Simulation summary

We ran r2SCAN meta-GGA on O interstitial near the o-Hf0.5Zr0.5O2(100)/a-SiO2 interface (0.4 Å into the orthorhombic Hf0.5Zr0.5O2 from interface 2, bonded to 1 Hf + 1 Si + 1 Zr at charge +2, bonded to 1 Hf + 1 Si + 1 Zr at charge -2) (remark: one site in one model; shallow levels aren't counted; its rebonding leaves an atom further out short of a bond; the defect moves or rebonds away from this site; its depth differs with its charge) and found that its stable charge q for E_F at the VBM of orthorhombic Hf0.5Zr0.5O2 is 2 e and its stable charge state with the Fermi level at the CBM of orthorhombic Hf0.5Zr0.5O2 is -2 e.